Computed values

crystal & case & theory & remark & result \\
\hline
bare TiN(100) & surface N atom (bonded to 5 Ti, and to Al of the adsorbate; level with the adsorbate-free surface's top heavy atom) beside the adsorbed product of the step AlMe3 → AlMe2* + Me*, coverage 0.86 per nm² & RPBE ΔSCF on r2SCAN+rVV10 geometries & its lab check passed, but had no case like this; the program warned about the relaxation's electronic state; the product may have lower forms & core-level N 1s binding energy (from the Fermi level, calibrated to one measured line) 397.16 eV; core-level N 1s binding-energy shift (relative to the substrate's own line) -0.06 eV \\
hydroxylated α-Al2O3(0001), with 15.3 bridging OH per nm² & N atom (in a molecule with no bond to the surface; bonded to 2 C and Si; accepting an H bond from O) of intact adsorbed SiMe3(NMe2), coverage 0.73 per nm² & HSE06 ΔSCF on r2SCAN+rVV10 geometries & its lab check passed, but had no case like this & core-level N 1s binding energy (from the vacuum level of the adsorbate-free surface, calibrated to one measured line) 403.26 eV \\
silanol-terminated SiO2 (α-cristobalite, (101) face) with 4.9 single ≡Si–OH sites per nm² & N atom (in a molecule with no bond to the surface; bonded to 2 H and C; accepting an H bond from O, donating an H bond to O) of intact adsorbed MeNH2, surface coverage 0.61 nm⁻² & HSE06 ΔSCF on r2SCAN+rVV10 geometries & its lab check passed, but had no case like this & core-level N 1s binding energy (from the vacuum level of the adsorbate-free surface, calibrated to one measured line) 405.59 eV \\
θ-TaN(0001), with a full layer of NH in the places of the next N & N atom (in Cl3H2NTa; bonded to 2 H and Ta; accepting an H bond from N) of the adsorbed product of the step N-TaCl4* + NH2 → N-TaCl3(NH2)* + Cl (earlier: TaCl5 binds at N-H and loses Cl as HCl), surface coverage 1.12 nm⁻² & r2SCAN ΔSCF on r2SCAN+rVV10 geometries & its lab check passed, but had no case like this; an idealized termination; the slab is probably too thin, so it may be 0.4 eV off; the product may have lower forms & core-level N 1s binding energy (from the Fermi level, calibrated to one measured line) 397.92 eV; core-level N 1s binding-energy shift (relative to the substrate's own line) 0.02 eV; initial-state part of the N 1s shift (relative to the substrate's own line) -1.24 eV; final-state (screening) part of the N 1s shift (relative to the substrate's own line) 1.26 eV \\
bare Mo(110) surface & N atom (bonded to 2 C and Hf; one of 2 alike) of intact adsorbed HfCp(NMe2)3, surface coverage 0.89 nm⁻² & PBEsol ΔSCF on r2SCAN+rVV10 geometries & its lab check passed, but had no case like this; partly dissociated, with a bond stretched by over 18% & core-level N 1s binding energy (from the Fermi level, calibrated to one measured line) 398.05 eV \\
Ir(111)-(2×2) with 0.25 ML of O in fcc sites & N atom (bonded to 3 C and Al) of intact adsorbed AlH3(NMe3), surface coverage 0.98 nm⁻² & r2SCAN ΔSCF on r2SCAN+rVV10 geometries & its lab check passed, but had no case like this; at best metastable, as a reacted form is lower & core-level N 1s binding energy (from the Fermi level, calibrated to one measured line) 399.33 eV \\
bare Cu(111) surface & N atom (bonded to 2 C and Hf; N-C 1.45 Å, N-Hf 2.04 Å) of intact adsorbed Hf(NEtMe)4, surface coverage 0.67 nm⁻² & PBEsol ΔSCF on r2SCAN+rVV10 geometries & its lab check passed, but had no case like this & core-level N 1s binding energy (from the Fermi level, calibrated to one measured line) 397.99 eV \\
bare Al(111) surface & N atom (bonded to 2 C and Zr; one of 2 alike) of intact adsorbed Zr(NMe2)4, surface coverage 0.91 nm⁻² & PBEsol ΔSCF on r2SCAN+rVV10 geometries & its lab check passed, but had no case like this; the hole is probably overscreened in this small cell; a charge-transfer final state, so the main line may lie higher & core-level N 1s binding energy (from the Fermi level, calibrated to one measured line) 398.61 eV \\
(0001)-oriented β-Si3N4 with surface concentrations of 6.0 × 10¹⁴ OH/cm² and 6.0 × 10¹⁴ NH/cm² & surface N atom (bonded to 2 H and 2 Si; donating 2 H bonds to O; 1.3 Å below the adsorbate-free surface's top heavy atom) beside intact adsorbed BCl3, surface coverage 0.67 nm⁻² & HSE06 ΔSCF on r2SCAN+rVV10 geometries & its lab check passed, but had no case like this; the surface is metastable, as it has a lower form; a bond of the surface opens & core-level N 1s binding energy (from the vacuum level of the adsorbate-free surface, calibrated to one measured line) 405.77 eV; core-level N 1s binding-energy shift (relative to the substrate's own line) 2.87 eV \\
bare Pd(111) surface & N atom (bonded to 2 C and Hf, and to Pd of the surface; one of 3 alike) of intact adsorbed HfCp(NMe2)3, surface coverage 0.95 nm⁻² & r2SCAN ΔSCF on r2SCAN+rVV10 geometries & its lab check passed, but had no case like this & core-level N 1s binding energy (from the Fermi level, calibrated to one measured line) 398.48 eV \\
TiN(001)/a-Ta2O5/TiN(001) MIM structure & N atom (bonded to 6 Ti at 2.11 to 2.13 Å; 4.2 Å into the electrode from the electrode's outer plane) in a stack & r2SCAN ΔSCF & atoms' shifts narrowly missed their lab check; one small model of the interface & core-level N 1s binding energy (from the Fermi level, calibrated to one measured line) 397.14 eV; core-level N 1s binding-energy shift (relative to the mean line inside the electrode) -0.02 eV \\
Si0.5Ge0.5(100)-p(2×2) (clean, asymmetric-dimer model) & N atom (bonded to 2 C and Si, and to Si of the surface) of intact adsorbed SiMe2(NMe2)2, surface coverage 0.82 nm⁻² & r2SCAN ΔSCF on r2SCAN+rVV10 geometries & its lab check passed, but had no case like this; one random arrangement of the alloy; at best metastable, as a reacted form is lower & core-level N 1s binding energy (from the vacuum level of the adsorbate-free surface, calibrated to one measured line) 405.15 eV \\
hydroxylated anatase TiO2(001), with 4.7 terminal OH per nm² & N atom (bonded to 2 C and Si) of intact adsorbed SiMe2(NMe2)2, coverage 0.78 per nm² & r2SCAN ΔSCF on r2SCAN+rVV10 geometries & its lab check passed, but had no case like this; the real surface's full reconstruction is left out; at best metastable, as a reacted form is lower & core-level N 1s binding energy (from the vacuum level of the adsorbate-free surface, calibrated to one measured line) 403.92 eV \\
bare Co(0001) & N atom (bonded to H and 2 C, and to Co of the surface) of intact adsorbed HNMe2, coverage 1.19 per nm² & RPBE ΔSCF on r2SCAN+rVV10 geometries & its lab check passed, but had no case like this & core-level N 1s binding energy (from the Fermi level, calibrated to one measured line) 399.87 eV \\
amorphous HfO2 surface with OH at an areal density of 6.7 nm⁻² & N atom (in C7H12HfNO; bonded to 2 C and Hf) of the adsorbed product of the step O-Hf(C5H5)(NMe2)2* + H2O → O-Hf(C5H5)(NMe2)(OH)* + HNMe2 (earlier: HfCp(NMe2)3 binds at O-H and loses NMe2 as HNMe2), surface coverage 0.84 nm⁻² & HSE06 ΔSCF on r2SCAN+rVV10 geometries & its lab check passed, but had no case like this; one small patch, and a learned potential made the glass; the product may have lower forms & core-level N 1s binding energy (from the vacuum level of the adsorbate-free surface, calibrated to one measured line) 402.04 eV \\
bare GaN(10-10) & N atom (in C4H13N2Si; bonded to 2 C and Si) of reacted SiH(NMe2)3 (split into C4H13N2Si (on Ga and N) and C2H6N (on Ga)), coverage 1.01 per nm² & HSE06 ΔSCF on r2SCAN+rVV10 geometries & its lab check passed, but had no case like this; other products may be lower & core-level N 1s binding energy (from the vacuum level of the adsorbate-free surface, calibrated to one measured line) 403.68 eV; core-level N 1s binding-energy shift (relative to the substrate's own line) 1.89 eV \\
(001)-oriented monoclinic ZrO2 after surface hydroxylation (7.5 × 10¹⁴ OH/cm² in bridging sites) & N atom (in C9H24N3Zr; bonded to 2 C and Zr; one of 2 alike) of the adsorbed product of the step O-H* + Zr(NEtMe)4 → O-Zr(NEtMe)3* + HNEtMe, surface coverage 0.93 nm⁻² & PBEsol ΔSCF on r2SCAN+rVV10 geometries & its lab check passed, but had no case like this; the product may have lower forms & core-level N 1s binding energy (from the vacuum level of the adsorbate-free surface, calibrated to one measured line) 402.45 eV \\
TiN(111)/orthorhombic Hf0.5Zr0.5O2/TiN(111) stack & N atom (bonded to 6 Ti at 2.06 to 2.13 Å; 3.0 Å from the defect's centre; 1.2 Å into the electrode from the electrode's outer plane that the polarization points towards) at O on N's site (1.2 Å into the electrode from the electrode's outer plane that the polarization points towards) in a stack & r2SCAN ΔSCF & atoms' shifts narrowly missed their lab check; one small model of the interface; the stack's own moments are left out & core-level N 1s binding energy (from the Fermi level, calibrated to one measured line) 397.62 eV; core-level N 1s binding-energy shift (relative to the mean line inside the electrode without the defect) 0.55 eV \\
bare AlN(10-10) & surface N atom (bonded to 3 Al, and to C of the adsorbate; level with the adsorbate-free surface's top heavy atom) beside intact adsorbed Ru(EtCp)2, coverage 0.59 per nm² & PBEsol ΔSCF on r2SCAN+rVV10 geometries & its lab check passed, but had no case like this; partly dissociated, with a bond stretched by over 18% & core-level N 1s binding energy (from the vacuum level of the adsorbate-free surface, calibrated to one measured line) 402.11 eV; core-level N 1s binding-energy shift (relative to the substrate's own line) 0.76 eV \\
Al2O3 on In3GaZn2O8 (both amorphous) & added N atom (bonded to 1 O at 1.54 Å, 1 Al at 1.89 Å, 1 Ga at 2.04 Å and 1 In at 2.25 Å; 0.1 Å into the amorphous In3GaZn2O8 from the interface) at an O vacancy with added N (charge +1; 0.1 Å into the amorphous In3GaZn2O8 from the interface) in a stack & r2SCAN ΔSCF on HSE06 geometries & atoms' shifts narrowly missed their lab check; one small model of the interface; a final state kept from drawing electrons into an empty level & core-level N 1s binding energy (from the valence band maximum of amorphous In3GaZn2O8, calibrated to one measured line) 397.76 eV \\
bare Si(100), with buckled dimers (p(2×2)) & N atom (bonded to 2 C and Hf, and to Si of the surface; one of 2 alike) of intact adsorbed Hf(NEtMe)4, coverage 0.42 per nm² & HSE06 ΔSCF on r2SCAN+rVV10 geometries & its lab check passed, but had no case like this & core-level N 1s binding energy (from the vacuum level of the adsorbate-free surface, calibrated to one measured line) 404.27 eV \\
Ti3AlC(001)/a-HfO2/Ti3AlC(001) MIM structure & added N atom (bonded to 1 Al at 1.84 Å, 2 Hf at 2.04 to 2.10 Å and 1 Ti at 2.44 Å; 1.6 Å into the amorphous HfO2 from the electrode's outer plane) at N on O's site (1.6 Å into the amorphous HfO2 from the electrode's outer plane) in a stack & PBEsol ΔSCF on r2SCAN geometries & atoms' shifts narrowly missed their lab check; one small model of the interface; the stack's own moments are left out; the oxide's binding energies are probably too high & core-level N 1s binding energy (from the Fermi level, calibrated to one measured line) 396.43 eV \\
bare W(110) & N atom (bonded to 2 C and Zr, and to W of the surface; one of 2 alike) of intact adsorbed ZrCp(NMe2)3, coverage 0.88 per nm² & r2SCAN ΔSCF on r2SCAN+rVV10 geometries & its lab check passed, but had no case like this; partly dissociated, with a bond stretched by over 18% & core-level N 1s binding energy (from the Fermi level, calibrated to one measured line) 398.68 eV \\
TiN(001)/m-HfO2(010)/TiN(001) stack & N atom (bonded to 1 N at 1.40 Å and 4 Ti at 1.99 to 2.13 Å; 2.5 Å from the defect's centre; 0.3 Å into the electrode from the electrode's outer plane) at interstitial O (2.3 Å into the electrode from the electrode's outer plane) in a stack & r2SCAN ΔSCF & atoms' shifts narrowly missed their lab check; one small model of the interface; the stack has a lower, rebuilt form; includes a wider rearrangement of the stack; atoms move off their sites & core-level N 1s binding energy (from the Fermi level, calibrated to one measured line) 398.03 eV; core-level N 1s binding-energy shift (relative to the mean line inside the electrode without the defect) 1.00 eV \\